Computed values

[r2SCAN with HSE06 band edges] scheelite-type calcium molybdenum oxide [I41/a], F(O) (remark: further charges may be stable): E(+/0) - E_VBM = 3.56 eV, E_CBM - E(+/0) = 1.32 eV
[r2SCAN with HSE06 band edges] ZnSiAsP [Cc], Nb on Si's site: E(+/0) - E_VBM = 0.57 eV, E_CBM - E(+/0) = 1.24 eV, E(0/-) - E_VBM = 1.30 eV, E_CBM - E(0/-) = 0.50 eV